DFT results

hafnium zirconium nitride (HfZr₂N) (space group Cmc2₁)
functional: PET-OMat-S (machine-learned potential)
volume: 17.9 Å³/atom

lithium thorium nitride (Li₂ThN₂) (space group P3̄m1)
functional: r²SCAN
formation energy per atom: -1.21 eV/atom

Ta₅Nb intermetallic (space group P3̄m1), -0.75% strain applied along the [0001] axis
functional: r²SCAN
unit-cell parameter a: 4.695 Å
lattice constant c: 5.672 Å
crystal density: 15.30 g/cc
mean nearest-neighbour distance: 2.827 Å
minimum distance from Nb to its nearest neighbors: 2.836 Å
d_max from Nb to its first coordination shell: 2.861 Å

Ti3Cu4 (space group I4/mmm), +1.5% uniaxial strain along [110], other dimensions held
functional: PET-OMat-S (machine-learned potential)
strain energy: 2.217 meV per atom
tension-positive uniaxial stress: 3.382 GPa

indium germanide (In₂Ge) (space group Fm3̄m)
functional: GGA-PBEsol
remark: without LO-TO splitting
highest phonon wavenumber at q = 0 (without LO–TO splitting): 121 cm^-1

MgSnP2O8 (space group C2/m), +0.5% biaxial strain in the (010) plane
functional: GGA-PBEsol
average electron effective mass: 0.55 m_0

MgNi₂Ga intermetallic (space group P4/mmm)
functional: HSE
remark: doubtful: it includes the strain energy of another functional's geometry
ΔE relative to the Fm3̄m configuration: 10.49 meV per atom

niobium cobalt silicide (NbCo₃Si₄) (space group R3)
functional: GGA-PBEsol
formation energy per atom: -0.46 eV/atom